| formula | case | functional | remark | C_Q(¹⁷O) [MHz] | asymmetry parameter η of the electric field gradient tensor |
|---|---|---|---|---|---|
| a-InGaZnO₄ (cooling rate 270 K/ps) | O atom (of a hydroxyl; neighbours In at 2.18 Å (which has 6 O), In at 2.23 Å (6 O); H at 0.992 Å; 0.99 Å from the defect) at interstitial H (charge -1; as a hydroxyl; nearest metals Zn at 2.6 Å, In at 2.6 Å, In at 2.7 Å, Ga at 3.0 Å and In at 3.4 Å) | r²SCAN | such values missed their lab check; a learned potential made the glass; metals trap two of the electrons, and in HSE06 such forms are almost never as stable as charge +1 | 6.68 | 0.38 |